Calculated properties

crystal & space group & system & theory & remark & harmonic mean of the directional hole effective masses [m0] \\
\hline
rhombohedral cadmium metastannate & - & with the lattice vectors of CaSnO$_3$ & DFT (PBEsol) & doubtful & 2.523 \\
monoclinic HgMg$_3$O$_4$ & Cm, #8 & - & DFT-LDA & doubtful & 2.370 \\
zircon-type scandium orthophosphate & I4$_1$/amd, #141 & uniaxial strain ∥ [110]: -1.5% & DFT (PBE) & - & 2.436 \\
stannous oxide & - & isolated sheet & DFT (r2SCAN) & doubtful & 5.411 \\